1. silver orthosilicate (Ag₄SiO₄) [P4₂/n], (111) face: DFT (r2SCAN) surface energy σ 0.6 J/m2
2. (210)-oriented B2 burnt lime surface: DFT (r2SCAN) (remark: perhaps lowered by a distortion) surface energy σ 0.6 J/m2; vs measured: CaO (Fm-3m): mean surface energy 1.31 J/m² (298 K, surface enthalpy)
3. Sc3MgRh4 [R-3m], (0001) surface: DFT (r2SCAN) surface energy σ 2.0 J/m2
4. (110)-oriented Ga₇PdCa₂ surface [P4̄m2]: DFT (r2SCAN) surface energy σ 0.9 J/m2